Task: estimate the PBE+D3(BJ) result for Cd4Te3Se in P-43m (remark: doubtful: it includes the strain energy of another functional's geometry).
Answer: mixing energy relative to CdTe and CdSe in the F-43m structure 9.081 meV atom⁻¹

Q: What does PBEsol give for Cd2TeSe in P-4m2?
A: The mixing energy relative to CdTe and CdSe in the F-43m structure is 13.65 meV atom⁻¹.

Q: What does PBEsol0 give for Cd4TeSe3 in P-43m (remark: doubtful: it includes the strain energy of another functional's geometry)?
A: The mixing energy relative to CdTe and CdSe in the F-43m structure is 12.02 meV atom⁻¹.